- Sb_Ge substitutional defect with 3 Ti, 1 Ge and 2 Si nearest neighbors at site 3 in plane 1 of Si0.5Ge0.5/a-Ti0.62(Si,Ge)0.38 interface sample 3: DFT-r2SCAN volume expansion caused by the dopant 4.97 Å^3, energy retained once the dopant has been removed 0.0013 eV, absolute residual volume change after dopant removal 0.047 Å^3
- B substituting for Si in atomic layer 1 of the interface between amorphous Ti0.50Si0.50 and Si (site 1, coordinated by 1 Ti and 4 Si, sample 23): DFT-r2SCAN volume expansion caused by the dopant -8.07 Å^3, energy retained once the dopant has been removed 0.00038 eV, absolute residual volume change after dopant removal 0.027 Å^3